Computed values

RPBE on rescaled PBEsol geometries predicts that the A-type step on the (111) surface of aluminum (Al) (space group Fm-3m) (no reconstruction, monolayer-high) (remark: the same calculation in r2SCAN+rVV10 missed its lab check; not converged with the slab's thickness or the k-mesh) has an isolated-step energy per unit length (extrapolated from terrace widths of 6.6 to 13.9 Å) of 73.6 meV/Å.